We ran a dielectric-dependent hybrid + SOC on a BaSnO3/SrxPb1−xSnO3 (x = 0.5) heterostructure, strained to PrScO3 (001) (remark: this method failed a lab check: barrier for electrons) and found that its electron barrier from the first layer into the second is 0.862 eV.

When a GaAs1−xSbx (x = 0.8125)/InxAl1−xSb (x = 0.1875) heterostructure, strained to GaSb (110) is calculated with HSE06 + SOC, the electron barrier from the first layer into the second is 0.677 eV, the hole barrier from the first layer into the second is 0.198 eV, the theoretical first layer's gap is 0.312 eV and the theoretical second layer's gap is 1.187 eV.

We ran HSE06 + SOC on a Si0.625Ge0.34375Sn0.03125/Si heterostructure, strained to Si (110) and found that its electron barrier from the first layer into the second is -0.026 eV, its hole barrier from the first layer into the second is 0.494 eV, its theoretical first layer's gap is 0.655 eV and its theoretical second layer's gap is 1.123 eV.

We ran HSE06 + SOC on an AlAs1−xPx (x = 0.1875)/Al0.25Ga0.75As0.875P0.125 heterostructure, strained to GaAs (001) and found that its electron barrier from the first layer into the second is 0.227 eV, its hole barrier from the first layer into the second is -0.469 eV, its theoretical first layer's gap is 1.959 eV and its theoretical second layer's gap is 1.717 eV.

We ran HSE06 + SOC on a GaSb/In0.6875Ga0.3125As0.5Sb0.5 heterostructure, strained to In0.5Ga0.5Sb (001) (remark: a layer has next to no gap) and found that its electron barrier from the first layer into the second is -0.403 eV, its hole barrier from the first layer into the second is 0.268 eV, its theoretical first layer's gap is 0.116 eV and its theoretical second layer's gap is -0.019 eV.

We ran HSE06 + SOC on an In0.3125Al0.6875As0.375Sb0.625/Al0.3125Ga0.6875As0.0625Sb0.9375 heterostructure, strained to InAs (001) and found that its electron barrier from the first layer into the second is -0.019 eV, its hole barrier from the first layer into the second is -0.321 eV, its theoretical first layer's gap is 1.315 eV and its theoretical second layer's gap is 0.975 eV.

When a Zn0.75Cd0.25S0.0625Te0.9375/ZnTe heterostructure, strained to ZnTe (001) is calculated with HSE06 + SOC, the electron barrier from the first layer into the second is 0.309 eV, the hole barrier from the first layer into the second is 0.006 eV, the theoretical first layer's gap is 1.674 eV and the theoretical second layer's gap is 1.989 eV.

We ran HSE06 + SOC on an InxGa1−xAs (x = 0.625)/InP heterostructure, strained to InP (110) and found that its electron barrier from the first layer into the second is 0.346 eV, its hole barrier from the first layer into the second is 0.486 eV, its theoretical first layer's gap is 0.553 eV and its theoretical second layer's gap is 1.384 eV.

When InAs0.8125P0.1875/In0.75Al0.0625Ga0.1875P on InP(001) is calculated with HSE06 + SOC, the electron barrier from the first layer into the second is 0.498 eV, the hole barrier from the first layer into the second is 0.426 eV, the theoretical first layer's gap is 0.511 eV and the theoretical second layer's gap is 1.434 eV.

We ran HSE06 + SOC on an AlSb/In0.9375Al0.0625As0.625Sb0.375 heterostructure, strained to AlSb (001) and found that its electron barrier from the first layer into the second is -1.224 eV, its hole barrier from the first layer into the second is -0.176 eV, its theoretical first layer's gap is 1.543 eV and its theoretical second layer's gap is 0.143 eV.

When a ZnSe/ZnxMg1−xS (x = 0.0625) heterostructure, strained to MgS (001) is calculated with HSE06 + SOC, the electron barrier from the first layer into the second is 0.503 eV, the hole barrier from the first layer into the second is 1.559 eV, the theoretical first layer's gap is 2.323 eV and the theoretical second layer's gap is 4.385 eV.

When InP0.8125Sb0.1875/Hg0.5Mg0.5S on InP(110) is calculated with HSE06 + SOC (remark: this method failed a lab check: barrier for electrons), the electron barrier from the first layer into the second is -0.287 eV.